Crystal	Symmetry	Case	Theory	Result
C15 Zn2Zr	-	-	PET-OMat-S (machine-learned potential)	isotropic shear modulus μ (Hill approximation) 55.41 GPa; Hill Young's modulus E_H 140.4 GPa; stiffness matrix element C11 176.5 GPa; stiffness matrix element C12 62.58 GPa; stiffness matrix element C44 54.40 GPa
FeMnBr4	-	sheet	PBEsol	work function 5.21 eV
CuIrV2Sc2	P4/mmm, no. 123	-	SevenNet-l3i5 (machine-learned potential)	minimum optical phonon frequency ω_min at the Γ point (imaginary modes negative) 67.42 cm-1
LaCuC2O6	R-3, no. 148	-	r²SCAN	computed smallest direct gap 1.352 eV